Simulation summary

1. pristine Mo(110), surface Mo atom (bonded to 10 Mo, and to Co of the adsorbate; 0.1 Å above the adsorbate-free surface's top heavy atom; one of 3 alike) beside the adsorbed product of the step Co(C5H5)(CO)* → Co(C5H5)* + CO* (earlier: CoCp(CO)2 dissociates at its bond to CO), surface coverage 0.89 nm⁻²: r²SCAN on r²SCAN+rVV10 geometries (remark: the product may have lower forms) Bader charge of Mo (ground state) 0.11 e, Bader charge of Mo (with the core hole, counting its charge) -0.36 e, range of the initial-state Mo 3d5/2 shifts over the like atoms (highest less lowest) 0.11 eV